Calculations on the Zn₂LaBaSi₂ (112̄0) surface (space group P3̄m1, #164) (film thickness 4.2 Å) with DFT (PBEsol) yield a density of states within about 0.2 eV of the Fermi energy of 0.899 states/eV per atom.
With r2SCAN+SOC, we obtain for the Sn₂Pd₃Au₂ (001) surface (space group C2/m, #12) (film thickness 6.5 Å) a density of states within about 0.2 eV of the Fermi energy of 0.429 states/eV per atom.
With DFT (r2SCAN), we obtain for a slab cut parallel to the (100) plane of IrHf₂Si₂ (around 8 Å in thickness, indices relative to the ordered structure's axes) a density of states within about 0.2 eV of the Fermi energy of 0.665 states/eV per atom.
Calculations on a sheet of HfTaSe2Te2 (space group Cm) (1 layer) with GAM yield a density of states within about 0.2 eV of the Fermi energy of 0.481 states/eV per atom.
With DFT (r2SCAN), we obtain for a slab cut parallel to the (001) plane of Al₂RhLa (around 11 Å in thickness, indices relative to the ordered structure's axes) a density of states within about 0.2 eV of the Fermi energy of 0.616 states/eV per atom.
With r2SCAN+SOC, we obtain for the Sn₃InAg (001) surface (space group C2/m, #12) (film thickness 11.6 Å) a density of states within about 0.2 eV of the Fermi energy of 0.377 states/eV per atom.
With hybrid DFT (HSE06), we obtain for RhPt5 (space group Cmmm) a density of states within about 0.2 eV of the Fermi energy of 1.351 states/eV per atom.
Calculations on Ni₃PtCo₂ (space group Amm2, #38) with hybrid DFT (HSE06) yield a density of states within about 0.2 eV of the Fermi energy of 0.338 states/eV per atom, a spin polarization near the Fermi level of -35.02 % and a highest spin moment of any atom of 2.168 μ_B.
With DFT (r2SCAN), we obtain for the Zn₂AgY₃ (110) surface (space group P4/mmm, #123) (film thickness 7.5 Å) a density of states within about 0.2 eV of the Fermi energy of 0.958 states/eV per atom.
Calculations on Ga₃MnLa₃Ge₂ (space group P6̄2m, #189) with TASK (remark: not the ground state) yield a density of states within about 0.2 eV of the Fermi energy of 0.384 states/eV per atom, a spin polarization near the Fermi level of 10.69 % and a highest spin moment of any atom of 3.888 μ_B.
With DFT (PBEsol), we obtain for the Zn₂Au₂LaMg (112̄0) surface (space group P3̄m1, #164) (film thickness 8.9 Å) a density of states within about 0.2 eV of the Fermi energy of 0.570 states/eV per atom.
With hybrid DFT (HSE06), we obtain for the Ti₂Si (101̄0) surface (space group P6̄2m, #189) (film thickness 11.8 Å) a density of states within about 0.2 eV of the Fermi energy of 0.503 states/eV per atom.